DFT results

- Si•(O₂Si) dangling bond near the Si(001)/SiO$_2$ boundary in interface model 2, 0.9 Å into the amorphous SiO2 from interface 1, total charge 0, reaction: Si-F → bare Si + F in a nearby bond: r²SCAN (remark: one path at one site in one model; the end is hardly a minimum; not checked against measurements) reaction energy ΔE$_r$ (E$_{FS}$ − E$_{IS}$) 3.11 eV
- step Rh(acac)3* → Rh(acac)2* + acac* on the (111) face of rhodium precovered by 1.3 acetylacetonate adsorbates per nm², 1.57 nm² cell, acac: acetylacetonate: harmonic transition-state theory on r2SCAN+rVV10//rev-vdW-DF2 (remark: the same calculation in rev-vdW-DF2 missed its lab check on clean surfaces' barriers; the energy of spin polarization is rev-vdW-DF2's; any barrier to entering the layer is left out; DFT didn't follow the whole path; the slab's lower magnetic state isn't used; may be too fast, as any rise to the separated fragments isn't counted; further bonds break past the saddle) log10 of the unblocked reaction probability per gas-surface encounter at 300 °C (no blocking by the layer) -4.7
- CH$_3$CHOH adsorbed on Ir(111) precovered with 1.9 hfac per nm², 1.61 nm² cell, hfac: hexafluoroacetylacetonate: r2SCAN+rVV10//rev-vdW-DF2 (remark: the same calculation in rev-vdW-DF2 missed its lab check on clean surfaces) E$_{form}$ (ref. CH$_4$(g), H$_2$O(g), H$_2$(g)) 0.96 eV
- fluorine incorporated in place of oxygen in an amorphous In-Zn-O network (In-to-Zn ratio of 1 to 5), at an O site originally bonded to Zn at 1.93 Å, Zn at 1.99 Å, Zn at 2.04 Å, Zn at 2.07 Å, Fermi level at the conduction band minimum, against ½F2 and ½O2: DD-PBE0 (remark: a learned potential made the glass; not checked against measurements; one site in one model) formation energy of the defect in the +1 charge state -1.63 eV
- α-gallium nitride, Vac$_\text{N}$-B$_\text{Ga}$ pair, net spin 0 μB at charge +3 and 1 μB at charge +2: HSE06 (remark: one charge is never the lowest (negative U); such energies were too low in their lab check) classical (Franck-Condon) emission energy for radiative electron capture at charge +3 1.27 eV, Franck-Condon photoionization energy for hole release from charge +3 1.94 eV
- wurtzite ZnS doped with 41.7% Ca on the cation sites, stress-free, one quasi-random Zn28Ca20S48 cell, single domain: LDA (remark: not checked against measurements) effective piezoelectric coefficient d33,f of a clamped film along c 22.42 pm/V
- cleavage of one Al–N(CH$_3$)$_2$ bond in adsorbed Al(N(CH$_3$)$_2$)3 to give Al(N(CH$_3$)$_2$)2* + N(CH$_3$)$_2$* on the Al-terminated RuAl(100) slab precovered by 5.0 Cl atoms per nm², 1.61 nm² cell: harmonic transition-state theory on optB88-vdW//rev-vdW-DF2 (remark: the same calculation in rev-vdW-DF2 missed its lab check on clean surfaces' barriers; the layer rearranges into a higher form than its reference, and a lower one may exist; may be too fast, as any rise to the separated fragments isn't counted) log10(k$_f$/s⁻¹) at 200 °C -2.9, log10(k$_f$/s⁻¹) at 300 °C -0.1, log10(k$_f$/s⁻¹) at 400 °C 1.8
- Ru(10$\bar{1}$1) with one Ru atom 2.3 Å below the surface replaced by Ti: rev-vdW-DF2 perpendicular height of titanium measured from the outermost atoms of the clean surface -2.22 angstrom, shift of Ti from its lattice site 0.05 angstrom, shortest d(Ti–Ru) 2.50 angstrom, Bader net atomic charge Q(Ti) 1.29 e, Δr$_{max}$ (host atoms) 0.05 angstrom
- amorphous GaZnO_x (Ga/Zn = 1/2), O atom (bonded to 1 Ga and 2 Zn at 1.80 to 1.91 Å), defect-free, quenched sample 5: LAK on r2SCAN geometries (remark: such values missed their lab check; a learned potential made the glass; the sign means little, as η is near 1) ¹⁷O quadrupole coupling C_Q (eQV_zz/h) 4.86 MHz
- pristine tetragonal SrTiO$_3$(001) with TiO$_2$ termination, etch step *TiBr + HBr(g) → *TiBr-Br + H (on 1 O) (HBr splitting its H-Br bond; once the site has reacted with 1 HBr), 1.21 nm² cell: rev-vdW-DF2//r2SCAN+rVV10 (remark: not checked against measurements) adsorption energy of the unreacted molecule (negative = exothermic) -0.47 eV
- third transition state in the aqueous cleavage of the Si-O bond of Si(OH)3-OH by water (helped by F⁻), 3 further explicit waters, etchant at 1 mol/L, associative path; at this point: Si-O breaks: ωB97M-V/SMD//B3LYP-D4 Wiberg index of the scissile Si–O bond to the leaving group 0.24, q$_{IAO}$(central Si) 1.89 e, partial charge on the leaving oxygen from intrinsic atomic orbital analysis -0.74 e
- zinc-blende ZnS (F-43m), B on Zn's site: r²SCAN (remark: this charge state isn't settled) Bader charge of the B atom in charge state +1 1.42 e, Bader charge of the B atom in charge state -1 0.81 e
- reaction of MoBr$_4$(g) with 6 SiH$_2$I$_2$(g) to give MoSi$_2$(s), SiBr$_4$(g), 3 SiI$_4$(g) and 6 H$_2$(g): rev-vdW-DF2 (remark: this method missed its lab check, putting depositions too far uphill) E$_{elec}$(products) − E$_{elec}$(reactants) -3.97 eV, reaction Gibbs energy at 200 °C with all gaseous species at partial pressures of 1 bar -4.80 eV, reaction Gibbs energy at 300 °C with all gaseous species at partial pressures of 1 bar -4.93 eV, reaction Gibbs energy at 400 °C with all gaseous species at partial pressures of 1 bar -5.08 eV
- B1 MgO with 6 substitutional Be on the Mg sublattice per 16-formula-unit supercell, lowest arrangement found, stress-free, space group P1, pseudocubic axes a ≤ b ≤ c, single domain at 0 K and fixed strain: LDA (remark: not checked against measurements; the rock-salt cell is probably only metastable; the rock-salt cell is far from its ideal form; r2SCAN+rVV10 misses the rise in permittivity seen in real (Be,Mg)O films) ε$_r$ along c between E = −1 and +1 MV/cm 20.9, ΔP$_c$ at 1 MV/cm (E ∥ c, stiffer sense) 1.67 μC/cm², capacitive energy density on charging to 1 MV/cm along +c or −c, whichever is dielectrically stiffer 0.82 J/cm³, polarization change ΔP from 0 to 1 MV/cm along the softer of the ±c directions 1.85 μC/cm², W$_{st}$ at 1 MV/cm (field along the softer of ±c) 0.94 J/cm³
- CoCp(CO)2 adsorbed on Co/Si-terminated CoSi(100) precovered with 15.4 H per nm², 1.56 nm² cell: rev-vdW-DF2 net Bader charge of the adsorbate -0.14 e, ΔΦ (after minus before adsorption) -0.48 eV, highest harmonic wavenumber of the adsorbate 3156 cm-1
- Si dangling bond back-bonded to three Si atoms near the Si$_2$N$_2$O/Si(001) interface, 1.0 Å into the Si from interface 2, total charge 0, reaction: Si• + H2O → Si-OH + H: r2SCAN + transition-state theory with a kT/h prefactor (remark: one path at one site in one model; the bonds that change differ from those named; the released atom ends up bonded, not free; not checked against measurements) log10(k$_{reverse}$ [s⁻¹]) at 125 °C, incl. ZPE -1.4, log10(k$_{reverse}$ [s⁻¹]) at 400 °C, incl. ZPE 4.6